Simulation summary

- Bi₂SnO₅ (Cmc2₁): r²SCAN median energy of the optical transitions 6.886 eV
- Sb₂O₃ (P6₃mc), at 12 gigapascals: PBEsol median energy of the optical transitions 4.376 eV
- WMo3S2Se6 (P3m1): rev-vdW-DF2 median energy of the optical transitions 3.652 eV
- PbMg₂Cl₆ (P3̄1m), sheared by +1.12% between the [11̄00] and [112̄0] axes: BEEF-vdW median energy of the optical transitions 9.009 eV, energy relative to the unstrained cell 0.162 meV/atom, shear stress 0.181 GPa
- SeOCl2 (P21/m): HLE17 median energy of the optical transitions 5.900 eV
- K₆OSe₂ (P3̄m1), sheared by +4.5% between the [11̄00] and [0001] axes: LAK median energy of the optical transitions 6.156 eV, energy relative to the unstrained cell 2.483 meV/atom, shear stress 0.609 GPa
- Cu₃AgZn₂Si₂Te₈ (C2): TASK median energy of the optical transitions 4.606 eV
- BaSrO4 (C2/m): TASK median energy of the optical transitions 11.94 eV
- alpha-PbO2-type SnO2 (Pbcn), +1.2% uniaxial strain along [001]: PBEsol median energy of the optical transitions 8.065 eV, energy relative to the unstrained cell 1.067 meV/atom, uniaxial stress, positive in tension 2.574 GPa
- Rb₃CoH₆ (Fm3̄m), (111)-plane biaxial strain: +2.4%, cell clamped out of plane: TASK median energy of the optical transitions 9.098 eV
- Li9NS3 (Pm-3m): HLE16 median energy of the optical transitions 7.982 eV
- HgZn₅S₅Se (P3m1), uniaxially strained by -2.4% along [0001]: TASK median energy of the optical transitions 7.521 eV
- HgTe (P3221), -3.6% uniaxial strain along [0001]: WC median energy of the optical transitions 2.567 eV
- T-YNbO₄, biaxially strained by -2% in the (001) plane: r²SCAN median energy of the optical transitions 8.719 eV, energy relative to the unstrained cell 11.76 meV/atom, mean in-plane stress, positive in tension -7.512 GPa
- Cu₂InAlSe₄ (Fmm2): HSE06 median energy of the optical transitions 5.658 eV
- HBr₃ (P2₁/m): rev-vdW-DF2 median energy of the optical transitions 4.753 eV
- SbTeBr (P3m1), at the lattice parameters of SbSeBr: rev-vdW-DF2 median energy of the optical transitions 2.799 eV
- PbHfO₃ (R3c): TASK median energy of the optical transitions 8.291 eV
- cinnabar-type CdTe, sheared by +1.2% between the [112̄0] and [0001] axes: PBEsol median energy of the optical transitions 3.202 eV, energy relative to the unstrained cell 0.248 meV/atom, shear stress 0.238 GPa
- La₂AlGaO₆ (R3̄): PBEsol median energy of the optical transitions 8.587 eV
- AuCl₃ (P2₁/c), (001)-plane biaxial strain: +2.25%, cell clamped out of plane: rMS-RPBEl median energy of the optical transitions 4.820 eV
- Ba₃ZnO₄ (Amm2): mBJ median energy of the optical transitions 9.515 eV
- PbMgSe₂ (Pmc2₁): PBEsol median energy of the optical transitions 3.990 eV
- Na₂CdBr₄ (Cmmm), uniaxially strained by -2.25% along [001]: r²SCAN median energy of the optical transitions 8.865 eV, energy relative to the unstrained cell 1.927 meV/atom, uniaxial stress, positive in tension -0.802 GPa